Computed values

formula  symmetry  case  functional  remark  ⁶³Cu isotropic hyperfine constant [MHz]
rutile titanium dioxide  P4₂/mnm, tetragonal  Cu_Ti, charge -2, spin 1/2, about C2h symmetry, nucleus: Cu with 6 O at 1.97 to 2.10 Å, part of the defect and with the most spin  DD-PBE0 on HSE06 geometries  transition-metal guests' couplings missed their lab check; much of the isotropic part may be the PAW potential's error; the orbital term is left out, and may be large  -189
B4 zinc oxide  -  (Cu_Zn + V_Zn) complex, charge -1, spin 1, about Cs symmetry, nucleus: Cu with 4 O at 1.82 to 1.93 Å, part of the defect and with the most spin  PBEsol on HSE06 geometries  transition-metal guests' couplings missed their lab check; much of the isotropic part may be the PAW potential's error; the orbital term is left out, and may be large  -111
corundum (alumina)  -  Cuᵢ, charge +3, spin 1, about S6 symmetry, nucleus: Cu with 6 O at 1.92 Å, part of the defect and with the most spin  r2SCAN on HSE06 geometries  transition-metal guests' couplings missed their lab check; much of the isotropic part may be the PAW potential's error; the orbital term is left out, and may be large  -250
alpha-quartz silica  P3₂21, trigonal  Cu_Si, charge +1, spin 2, about C2 symmetry, nucleus: Cu with 4 O at 1.74 to 1.99 Å, part of the defect and with the most spin  HSE06  transition-metal guests' couplings missed their lab check; a lower, rearranged state exists; much of the isotropic part may be the PAW potential's error; the orbital term is left out, and may be large  -56.2